DFT results

- Co4Ir5 (space group Immm): r²SCAN energy of formation 0.1 eV per atom
- Mg<sub>2</sub>MnN<sub>3</sub> (space group Cmc2<sub>1</sub>): r²SCAN nearest neighbours (Mn–N) 1.74 Å, nearest neighbours (Mg–N) 2.07 Å
- NiRhCu<sub>2</sub> (space group C2/m): r²SCAN volume 12 Å³ per atom
- CsK<sub>2</sub>TeCl (space group Cmcm): r²SCAN+rVV10 field gradient Vzz (Cs) -4.03 ×10²¹ V/m², field gradient's asymmetry (Cs) 0.59, quadrupole coupling size (Cs) 0.334 MHz, highest NQR line (Cs) 0.069 MHz, field gradient Vzz (K) -1.56 ×10²¹ V/m², field gradient's asymmetry (K) 0.21
- LaFe<sub>4</sub>Ge<sub>6</sub> (space group I-42m): r²SCAN energy of formation -0.1 eV per atom
- ZnMnGa<sub>4</sub>Se<sub>8</sub> (space group C2): r²SCAN+rVV10 hole mass (along b) 1.6 m_e, hole mass (at 16° from the normal to the bc plane) 2.3 m_e, hole mass (at 16° from c) 3.1 m_e
- SrHfPt<sub>2</sub> (space group P4/mmm): r²SCAN reflectance (450 nm) 38 %, reflectance (550 nm) 52 %, reflectance (633 nm) 56 %, reflectance (650 nm) 56 %
- VCr<sub>2</sub>PtN (space group P4/mmm): r²SCAN states at Fermi level with spin-orbit coupling 0.54 per eV per atom, cohesive energy with spin-orbit coupling 4.96 eV/atom
- RbAg<sub>5</sub>F<sub>8</sub> (space group C2/m): r²SCAN field gradient Vzz (Rb) 2.41 ×10²¹ V/m², field gradient's asymmetry (Rb) 0.48, quadrupole coupling size (Rb) 7.78 MHz, highest NQR line (Rb) 4.03 MHz
- LiTlMoF<sub>6</sub> (space group C2): r²SCAN+U magnetisation 0.16 T
- AlSiAsSe (space group P3m1): r²SCAN+rVV10 electron density of states mass 1.4 m_e, effective density of conduction states at 300 K 4.1e+19 per cm³, distance to the next conduction band 0.43 eV, hole mass 0.43 m_e, hole density of states mass 0.81 m_e, effective density of valence states at 300 K 1.8e+19 per cm³
- Mg4HfPd15 (space group P4/mmm): r²SCAN states at Fermi level with spin-orbit coupling 0.79 per eV per atom